| Compound | Symmetry | Case | Functional | Remark | Result |
|---|---|---|---|---|---|
| Ga$_{4}$InAs$_{2}$Sb$_{3}$ | R3m | - | DFT (PBEsol) | - | average volume per atom 27.3 A^3/atom |
| Pt5Sn | C2/m | (100) surface, 12.5 Å film | hybrid DFT (HSE06) | - | near-Fermi-level density of states (DOS, window half-width ≈ 0.2 eV) 0.589 states/eV per atom |
| HfScP$_{2}$(10$\bar{1}$0) surface | R$\bar{3}$m | film thickness 4.2 Å | hybrid DFT (HSE06) | - | work function φ 3.93 eV |
| Rh$_{8}$Cr | I4/mmm | - | mBEEF | - | near-Fermi-level density of states (DOS, window half-width ≈ 0.2 eV) 0.948 states/eV per atom |
| MgSbSe2I | C2/m | - | MACE-MPA-0 (machine-learned potential) | - | enthalpy of formation -0.75 eV per atom |
| GaYMgS$_{4}$ | Imma | neutral S vacancy (V$_\text{S}$) (next to 1 Ga, 1 Mg and 2 Y), 28-atom supercell, referenced to the pure elements | hybrid DFT (HSE06) | doubtful: it includes the strain energy of another functional's geometry | formation enthalpy 3.18 eV |
| Sn$_{2}$Pt$_{7}$Ba$_{3}$ | C2/m | neutral C in an interstitial position (C$_\text{i}$), cell size N$_{atoms}$ = 36 | DFT (r2SCAN) | - | maximum atomic displacement in the host lattice 0.251 angstrom |
| ZrW2MoN2 | P4mm | - | PET-MAD-S 1.6 (machine-learned potential) | - | enthalpy of formation -0.21 eV per atom |
| NbTaC$_{2}$ | R3m | S dopant on a C site (S$_\text{C}$) (site 5 of 8), 4.17% S-doped | DFT (r2SCAN) | - | unit-cell parameter a 3.183 angstrom; unit-cell parameter c 62.44 angstrom; mean distance between the dopant and its 6 nearest neighbours 2.511 angstrom; relative change in volume per atom 2.094 % |
| ZnCoIr$_{2}$ | I$\bar{4}$m2 | - | DFT (r2SCAN) | - | calculated E$_{g}$ 0.00 eV |
| Y2Co2Ga | P4/mbm | neutral Ga-on-Co antisite, 30-atom cell | DFT (PBEsol) | doubtful: it relaxed to a cell whose proportions differ from the given one's by over 8% | near-Fermi-level density of states (DOS, window half-width ≈ 0.4 eV) 0.921 states/eV per atom; spin polarisation in the vicinity of the Fermi level -8.19 %; M$_{tot}$ per cell 2.564 μ_B; maximum local spin moment 0.602 μ_B |
| RuNiIr$_{6}$ | Cmmm | - | DFT (PBEsol) | - | near-Fermi-level density of states (DOS, window half-width ≈ 0.4 eV) 1.079 states/eV per atom; enthalpy of mixing ΔH$_{mix}$ from the I4/mmm end members Ir$_{3}$Ni and Ir$_{3}$Ru 11.95 meV atom⁻¹ |